Formula & Symmetry & Case & Method & ⁶⁹Ga quadrupole coupling constant [MHz] & Local spin population from Voronoi analysis [electrons] \\
\hline
wurtzite GaN & No. 186 & lithium–lithium complex (Li_i–Li_Ga), charge +1, spin 1, about Cs symmetry, nucleus: Ga with 4 N at 1.91 to 2.00 Å and 1 Li at 2.48 Å, 2.0 Å from the atom with the most spin & DD-PBE0 on HSE06 geometries & 26.7 & -0.002 \\
beta-Ga2O3 & C2/m & Li on Ga's site, charge 0, spin 1, on the Ga site with 4 O at a mean 1.84 Å, about C1 symmetry, nucleus: Ga with 6 O at 1.92 to 2.08 Å, 4.41 Å from the atom with the most spin & PBEsol on HSE06 geometries & -7.36 & -0.005 \\